Simulation summary

[r²SCAN+U+rVV10 shifted to the HSE06 gap] AsCl6NiRb [P312]: zero-frequency electronic refractive index = 1.90, electronic dielectric constant = 3.61, real part of the complex refractive index at 589 nm = 1.96, birefringence in the long-wavelength limit = 0.046, birefringence at 589 nm = 0.055, Abbe number = 20
[r²SCAN+U shifted to the HSE06 gap] AgCoF4 [C2/m]: zero-frequency electronic refractive index = 1.83, electronic dielectric constant = 3.33, real part of the complex refractive index at 589 nm = 2.22, birefringence in the long-wavelength limit = 0.179, birefringence at 589 nm = 0.593, direct optical absorption onset E_onset at 1 μm⁻¹ = 2.20 eV
[r²SCAN shifted to the HSE06 gap] O6RuSr2Tl [C2/m]: zero-frequency electronic refractive index = 2.45, electronic dielectric constant = 5.99, real part of the complex refractive index at 589 nm = 2.72, birefringence in the long-wavelength limit = 0.039, birefringence at 589 nm = 0.080, direct optical absorption onset E_onset at 1 μm⁻¹ = 2.34 eV
[r²SCAN+U shifted to the HSE06 gap] Cr5O8Rb [C2/m]: zero-frequency electronic refractive index = 2.09, electronic dielectric constant = 4.37, real part of the complex refractive index at 589 nm = 2.15, birefringence in the long-wavelength limit = 0.107, birefringence at 589 nm = 0.119, Abbe number = 28
[r²SCAN shifted to the HSE06 gap] CO3Yb [Pmmn]: zero-frequency electronic refractive index = 1.96, electronic dielectric constant = 3.84, real part of the complex refractive index at 589 nm = 2.05, birefringence in the long-wavelength limit = 0.144, birefringence at 589 nm = 0.143, Abbe number = 12
[r²SCAN+rVV10 shifted to the HSE06 gap] 2H-chromium disulfide: zero-frequency electronic refractive index = 3.99, electronic dielectric constant = 15.9, real part of the complex refractive index at 589 nm = 4.07, birefringence in the long-wavelength limit = 1.456, birefringence at 589 nm = 1.210, direct optical absorption onset E_onset at 1 μm⁻¹ = 1.13 eV
[r²SCAN+U shifted to the HSE06 gap] Ba2CeMoO6 [I4/m]: zero-frequency electronic refractive index = 2.41, electronic dielectric constant = 5.80, real part of the complex refractive index at 589 nm = 1.82, birefringence in the long-wavelength limit = 0.037, birefringence at 589 nm = 0.756, direct optical absorption onset E_onset at 1 μm⁻¹ = 1.48 eV
[r²SCAN+rVV10 shifted to the HSE06 gap] Ba3Se8V2 [R-3m]: zero-frequency electronic refractive index = 2.83, electronic dielectric constant = 8.02, real part of the complex refractive index at 589 nm = 3.49, birefringence in the long-wavelength limit = 0.096, birefringence at 589 nm = 0.320, direct optical absorption onset E_onset at 1 μm⁻¹ = 1.75 eV
[r²SCAN+rVV10 shifted to the HSE06 gap] TbDyNBrCl2 [C2/m]: zero-frequency electronic refractive index = 2.05, electronic dielectric constant = 4.19, real part of the complex refractive index at 589 nm = 2.10, birefringence in the long-wavelength limit = 0.053, birefringence at 589 nm = 0.062, Abbe number = 26
[r²SCAN+U shifted to the HSE06 gap] B7ClNi3O13 [F-43c]: zero-frequency electronic refractive index = 1.76, electronic dielectric constant = 3.11, real part of the complex refractive index at 589 nm = 1.79, Abbe number = 49, direct optical absorption onset E_onset at 1 μm⁻¹ = 4.67 eV, calculated absorption onset relative to the band gap = 0.03 eV
[r²SCAN+U shifted to the HSE06 gap] Cr2Fe3MnO24P6 [P1]: zero-frequency electronic refractive index = 1.81, electronic dielectric constant = 3.29, real part of the complex refractive index at 589 nm = 1.86, birefringence in the long-wavelength limit = 0.043, birefringence at 589 nm = 0.046, Abbe number = 24
[r²SCAN+rVV10 shifted to the HSE06 gap] Hg3O10SeTe2 [P2_1]: zero-frequency electronic refractive index = 2.11, electronic dielectric constant = 4.47, real part of the complex refractive index at 589 nm = 2.19, birefringence in the long-wavelength limit = 0.122, birefringence at 589 nm = 0.134, Abbe number = 19